Calculated properties

We ran r2SCAN+U on ordered Hf0.5Ti0.5O2 (space group Pmma) and found that its calculated Eg^dir is 2.80 eV.